DFT (PBEsol) predicts that Ni substituting for Cu at the Σ5 (310)[001] symmetric tilt grain boundary in fcc Cu (one Ni atom per 0.20 nm² of boundary, pulled along its normal at 0 K with the lateral lattice held, 40-site bicrystal 3.6 Å across at its narrowest with boundaries 12 Å apart, strain counted from the clean bicrystal's length, tension positive) (remark: the boundary hardly binds this guest, so it's unlikely to reach this coverage) has a normal stress σ at a strain of 0% of 1.5 GPa, a normal stress σ at a strain of 3% of 7.0 GPa, a normal stress σ at a strain of 6% of 11.1 GPa, a normal stress σ at a strain of 9% of 14.1 GPa, a normal stress σ at a strain of 12% of 16.5 GPa and a normal stress σ at a strain of 15% of 18.4 GPa.